Crystal & Space group & System & Functional & Remark & Result & lab value \\
\hline
pyrite-type RuS2 & - & at 3 GPa & HSE & - & calculated direct band gap 2.186 eV & RuS2 (Pa-3) at ambient pressure: smallest direct gap = 1.85 eV \\
tetragonal Ga2 Sc3 Zn1 & P4/mmm, no. 123 & - & GGA-PBEsol & without LO-TO splitting & maximum zone-center phonon frequency (no LO-TO splitting) 232 cm^-1 & - \\
orthorhombic Co1 V1 Zr1 & Imma, no. 74 & - & MS1 & doubtful: the cell and its end members may not have kept one structure & mixing energy relative to V2Co and Zr2Co in the I4/mcm structure -50.84 meV atom⁻¹ & - \\
monoclinic Cd1 F2 H2 O2 Zn1 & Pm, no. 6 & - & r2SCAN+D3(BJ)-ATM & without LO-TO splitting & maximum zone-center phonon frequency (no LO-TO splitting) 3541 cm^-1 & - \\
monoclinic Al2 Na2 S1 Se2 Te1 & C2, no. 5 & - & PET-MAD-S 1.6 (machine-learned potential) & - & ΔEf -1.2 eV atom⁻¹ & - \\
monoclinic Ba1 Mg1 Pd1 Zn1 & Cm, no. 8 & - & r²SCAN & - & a-axis length 8.038 Å; lattice parameter b 4.641 Å; c lattice constant 6.277 Å; ρ 5.225 g/cm^3; mean NN distance 2.811 Å; avg. distance from Zn to its 6 NNs 2.756 Å & - \\
rhombohedral ordered Cd0.5Zn0.5S & R3m, no. 160 & - & MACE-MPA-0 (machine-learned potential) & without LO-TO splitting & maximum zone-center phonon frequency (no LO-TO splitting) 312 cm^-1 & - \\
cubic Cu2 Mg1 Ti1 & Fm-3m, no. 225 & - & r²SCAN & without LO-TO splitting & maximum zone-center phonon frequency (no LO-TO splitting) 306 cm^-1 & - \\